Simulation summary

## tetragonal RbCuTiN2 in P-4m2
GGA-PBEsol results
mh* (harmonic average over directions): 1.379 m0

## defect chalcopyrite cadmium indium telluride, uniaxial [001] strain of +0.8%
LDA results
mh* (harmonic average over directions): 0.148 m0